Calculated properties

Pb3Ge2Sn [P3m1] by r²SCAN -> density of states within about 0.2 eV of the Fermi energy 0.174 states/eV per atom
Ge2Pd3Pt2Si3 [P3m1], at 10 GPa by WC -> density of states within about 0.2 eV of the Fermi energy 0.398 states/eV per atom
InLaLi2 [Fm-3m], on the lattice of Li2MgIn by GGA-PBEsol -> density of states within about 0.2 eV of the Fermi energy 0.222 states/eV per atom, Fermi velocity averaged over the Fermi surface 3.813 10⁵ m/s, Drude plasma energy ħω_p averaged over directions 2.098 eV, direction-averaged resistivity scaling figure of merit (ρ0λ) 49.45 10⁻¹⁶ Ω m²
O4TaTi [I-4m2], +2% uniaxial strain along [100], other dimensions held by GGA-PBE -> density of states within about 0.2 eV of the Fermi energy 0.644 states/eV per atom, spin polarization around the Fermi energy 87.88 %, maximum spin magnetic moment on a single atom 0.669 Bohr magnetons, elastic strain energy 3.009 meV atom⁻¹, uniaxial stress (tension positive) 4.925 GPa
GeSi2Sn [P3m1] by GGA-PBEsol -> density of states within about 0.2 eV of the Fermi energy 0.221 states/eV per atom
CuBi [Fm-3m] by GGA-PBEsol -> density of states within about 0.2 eV of the Fermi energy 0.454 states/eV per atom, Fermi velocity averaged over the Fermi surface 12.06 10⁵ m/s
C2VZr [R-3m] by GGA-PBEsol -> density of states within about 0.2 eV of the Fermi energy 0.439 states/eV per atom, Fermi velocity averaged over the Fermi surface 4.037 10⁵ m/s
BaMoS3 [P63/mmc], +1.6% biaxial strain in the (11-20) plane, other dimensions held by GGA-PBEsol -> density of states within about 0.2 eV of the Fermi energy 0.405 states/eV per atom, spin polarization around the Fermi energy 64.41 %, maximum spin magnetic moment on a single atom 1.041 Bohr magnetons, elastic strain energy 4.462 meV atom⁻¹, average in-plane stress (tensile positive) 2.140 GPa
C2Ge3PbSi4 [R3m], +1.2% biaxial strain in the (0001) plane by rev-vdW-DF2 -> density of states within about 0.2 eV of the Fermi energy 0.222 states/eV per atom, elastic strain energy 2.649 meV atom⁻¹, average in-plane stress (tensile positive) 2.149 GPa
Ge4InPdY2 [P4/mmm] by LAK -> density of states within about 0.2 eV of the Fermi energy 0.418 states/eV per atom
CSi3 [R3m], -2.4% biaxial strain in the (0001) plane by GGA-PBE -> density of states within about 0.2 eV of the Fermi energy 0.219 states/eV per atom, Fermi velocity averaged over the Fermi surface 7.806 10⁵ m/s, average in-plane stress (tensile positive) -1.729 GPa
Cl4MoV [P2/m] by r²SCAN+rVV10 (remark: doubtful) -> density of states within about 0.2 eV of the Fermi energy 0.389 states/eV per atom, spin polarization around the Fermi energy 70.46 %, maximum spin magnetic moment on a single atom 2.357 Bohr magnetons
HfNbO6Pb2 [Pmm2] by GGA-PBEsol -> density of states within about 0.2 eV of the Fermi energy 0.346 states/eV per atom
AlFeNi2 [P4/mmm], +3% uniaxial strain along [001] by GGA-PBEsol -> density of states within about 0.2 eV of the Fermi energy 0.749 states/eV per atom, Fermi velocity averaged over the Fermi surface 3.278 10⁵ m/s, spin polarization around the Fermi energy -49.80 %, maximum spin magnetic moment on a single atom 2.804 Bohr magnetons
Nd2O6TiZn [P4/mmm], at 5 GPa by GGA-PBEsol (remark: doubtful) -> density of states within about 0.2 eV of the Fermi energy 1.555 states/eV per atom
MoN2W [Pmm2], +0.75% uniaxial strain along [010] by GGA-PBEsol -> density of states within about 0.2 eV of the Fermi energy 0.514 states/eV per atom, Fermi velocity averaged over the Fermi surface 5.455 10⁵ m/s, elastic strain energy 0.999 meV atom⁻¹, uniaxial stress (tension positive) 4.570 GPa
C5Mo2V2W [R-3m], on the lattice of V2WNb2C5 by r²SCAN+rVV10 -> density of states within about 0.2 eV of the Fermi energy 0.477 states/eV per atom
NaS [Pm-3m] by GGA-PBE -> density of states within about 0.2 eV of the Fermi energy 0.934 states/eV per atom, Fermi velocity averaged over the Fermi surface 4.786 10⁵ m/s, energy relative to the P-62m phase 374.6 meV atom⁻¹
Al4NbTi3 [P4/mmm] by GGA-PBE -> density of states within about 0.2 eV of the Fermi energy 0.699 states/eV per atom
In2NP [P3m1] by PBE+D4 -> density of states within about 0.2 eV of the Fermi energy 0.123 states/eV per atom
Ni2PtSi4Zr [Pm], at 16 GPa by WC -> density of states within about 0.2 eV of the Fermi energy 0.281 states/eV per atom
Al3NSb2 [P3m1], on the lattice of Al3NAs2 by GGA-PBE -> density of states within about 0.2 eV of the Fermi energy 0.325 states/eV per atom
Hf3TiCN3 [P4mm], -2% biaxial strain in the (110) plane by rev-vdW-DF2 -> density of states within about 0.2 eV of the Fermi energy 0.300 states/eV per atom
Ge2HfNbO6 [P4/mmm] by r²SCAN+rVV10 -> density of states within about 0.2 eV of the Fermi energy 0.350 states/eV per atom